First-principles data

When the hydrogen-vacancy pair (H(i)–Vac(Ga)) in wurtzite GaN (P63mc) (charge -1, spin 1/2, about C1 symmetry, nucleus: Ga with 4 N at 1.93 to 1.96 Å, 1.93 Å from the atom with the most spin) is calculated with DD-PBE0 on HSE06 geometries (remark: the isotropic part lacks core polarization), the A_iso(⁶⁹Ga) is -94.8 MHz and the axial hyperfine coupling constant b of ⁶⁹Ga (with A∥ = a + 2b) is 0.88 MHz.